First-principles data

We ran DFT-r2SCAN on AlGaSeTe2 (Cc, monoclinic) and found that its highest zone-center phonon frequency of the computed cell is 391.6 1/cm and its ΔH_mix relative to GaAlSe3 (Cc) and GaAlTe3 (Cc) is 1.440 meV/atom.
When HfMg2O6Ti (R3, rhombohedral) is calculated with DFT-HSE06, the highest zone-center phonon frequency of the computed cell is 785.4 1/cm and the ΔH_mix relative to MgTiO3 (R3c) and MgHfO3 (R3c) is 14.67 meV/atom.